First-principles data

Calculations on Sr8As5Cl (I-4) with r2SCAN+rVV10 yield a number of electrons in occupied 4s states per As atom of 1.8, an As 4s-band center vs. VBM (occupied states) of -9.19 eV, a number of electrons in occupied 4p states per As atom of 5.0, an As 4p-band center vs. VBM (occupied states) of -1.14 eV, a number of electrons in occupied 3p states per Cl atom of 5.7 and a Cl 3p-band center vs. VBM (occupied states) of -5.52 eV.
Calculations on the potassium vanadium nickel arsenide KVNiAs2 (I-4m2) with DFT-r2SCAN yield a V_zz(K) of -1.25 ×10²¹ V/m², a quadrupole asymmetry parameter for potassium of 0.00, a magnitude of the K quadrupole coupling constant of 1.83 MHz, a highest NQR transition frequency for K of 0.914 MHz, a V_zz(V) of 4.38 ×10²¹ V/m² and a quadrupole asymmetry parameter for vanadium of 0.00.
With DFT-r2SCAN, we obtain for AgTaWO6 (R3) a G of 26.6 GPa, a Young's modulus of 75.2 GPa, a Poisson's ratio of 0.41, a crystallographic density D_x of 8.14 g/cc, a bulk modulus under hydrostatic loading of 140 GPa and an A^U of 10.
Calculations on chalcomenite (CuSeO3·2H2O) with DFT-r2SCAN yield a shortest H–O distance of 0.97 Å, a shortest Se–O distance of 1.71 Å and a shortest Cu–O distance of 1.95 Å.
With r2SCAN+rVV10, we obtain for the magnesium zirconium antimonide MgZrSb2 (Imm2) an intensity reflection coefficient at 450 nm of 46 %, an intensity reflection coefficient at 550 nm of 49 %, an intensity reflection coefficient at 633 nm of 47 % and an intensity reflection coefficient at 650 nm of 47 %.
Calculations on the barium magnesium chloride BaMg2Cl6 (P-31m) with r2SCAN+rVV10 yield an ab-plane effective electron mass of 0.46 m_e and a m_e* along c of 0.44 m_e.
With r2SCAN+rVV10, we obtain for SnN2S2 (C2/m) a number of electrons in occupied 3p states per S atom of 4.5 and a S 3p-band center vs. VBM (occupied states) of -1.68 eV.
Calculations on VI2Br (C2/m) with r2SCAN+U+rVV10 yield an electron effective mass m* of 2.90 m_e.